Computed values

HSE06 hybrid DFT gives LaRhPtP2 (lanthanum rhodium platinum phosphide) in P4/nmm a size of the largest magnetic moment inside any rhodium atomic sphere of 0.47 Bohr magnetons.
r2SCAN meta-GGA predicts that Sc6Ru5Cu in Immm has a K_0 of 141 GPa.
HSE06 hybrid DFT gives RbKPbBr4 in I4mm a calculated smallest valence-to-conduction band separation at the same k-point of 2.77 eV, a calculated E_g^SOC of 1.88 eV and a calculated smallest direct gap including spin–orbit coupling (SOC) of 1.88 eV.
r2SCAN meta-GGA predicts that La3Pd4Si4 (lanthanum palladium silicide) in Immm has a formation energy per atom of -0.98 eV atom⁻¹.
r²SCAN+rVV10 predicts that BaPtBi intermetallic in Imma has a Ba-site V_zz of -8.96 ×10²¹ V/m², a quadrupole asymmetry parameter for barium of 0.49, an absolute value of eQV_zz/h at the barium nucleus of 51.1 MHz, a highest NQR transition frequency for Ba of 26.6 MHz, a Bi-site V_zz of -57.0 ×10²¹ V/m² and a quadrupole asymmetry parameter for bismuth of 0.19.
r²SCAN+rVV10 gives GaSe2 (gallium selenide) in P-1 a B/G of 1.79, a longitudinal sound velocity of 2.80 km s⁻¹, a shear-wave speed c_s of 1.59 km s⁻¹, an average acoustic velocity of 1.76 km s⁻¹, a θ_Debye of 178 K and an amorphous limit of the lattice thermal conductivity of 0.38 W/(m K).
r2SCAN meta-GGA predicts that HfP2 (hafnium phosphide) in Pnma (remark: metallic, and in good metals electrons carry most of the heat) has a B/G of 1.45, a longitudinal sound velocity of 5.68 km s⁻¹, a shear-wave speed c_s of 3.40 km s⁻¹, an average acoustic velocity of 3.77 km s⁻¹, a θ_Debye of 441 K and an amorphous limit of the lattice thermal conductivity of 1.1 W/(m K).
r²SCAN shifted to the HSE06 gap predicts that Li2CaTa2O7 in Pnma has a direct absorption onset at α = 1 μm⁻¹ of 4.89 eV, a calculated E_onset − E_g of 0.33 eV, a direct absorption onset at α = 10 μm⁻¹ of 5.50 eV, an absorption coefficient at 589 nm from direct transitions of 0.00 per μm and a photovoltaic efficiency limit of a 0.5 μm film from direct optical transitions of 0.0 %.
r²SCAN+rVV10 gives RbLiPaBr6 (rubidium lithium protactinium bromide) in P-31c an electron DOS effective mass of 20 mₑ, an electron effective density of states (Nc) at room temperature of 2.2e+21 per cm³, a gap to the next-higher conduction band in the same spin channel of 0.00 eV, a spin splitting between the conduction band edges of 0.41 eV, a hole DOS effective mass of 24 mₑ and an effective density of states at the valence band edge at room temperature of 2.9e+21 per cm³.
r²SCAN shifted to the HSE06 gap predicts that LiCaAlN2 (lithium calcium aluminum nitride) in P21/c has a refractive index at 589 nm for light polarized along c of 2.16, a refractive index n along [010] at λ = 589 nm of 2.17 and an index of refraction along a at a wavelength of 589 nm of 2.23.
r2SCAN meta-GGA gives Zr3Fe2Ga4 in C2/m a shortest Fe–Ga bond length of 2.43 Å, a shortest Zr–Fe bond length of 2.83 Å and a shortest Zr–Ga bond length of 2.85 Å.
r2SCAN meta-GGA gives ErRh3B (erbium rhodium boride) in Pm-3m (remark: metallic, and in good metals electrons carry most of the heat) a B/G of 2.07, a longitudinal sound velocity of 5.40 km s⁻¹, a shear-wave speed c_s of 2.93 km s⁻¹, an average acoustic velocity of 3.27 km s⁻¹, a θ_Debye of 401 K and an amorphous limit of the lattice thermal conductivity of 1.1 W/(m K).
HSE06 hybrid DFT predicts that Sr2MnTiO6 (strontium manganese titanium oxide) in Pm-3m has a calculated E_gap of 1.95 eV.
r²SCAN + SOC predicts that Cs2HgTl2Te2 (cesium mercury thallium telluride) in C2/m has a valence-band spin splitting of 0.00 meV, a valence-band spin-splitting strength α_v of 0.00 eV Å, a conduction band spin-splitting energy of 0.00 meV and a conduction-band spin-splitting constant α of 0.00 eV Å.
r2SCAN meta-GGA predicts that V4Mn5Ga intermetallic in P4/mmm has a shortest V–Mn bond length of 2.55 Å and a shortest Mn–Ga bond length of 2.62 Å.
r2SCAN meta-GGA gives Fe2VS4 in Cm a Weiss temperature of -1260 K.